Simulation summary

At the r2SCAN+rVV10 level, wurtzite Al0.67Sc0.33N with Mg on 2.08% of the cation sites and Si on 2.08% of the cation sites (stress-free, one quasi-random Al30Sc16SiMgN48 cell) (remark: this method missed its lab check) shows a kt² of 20.9 %.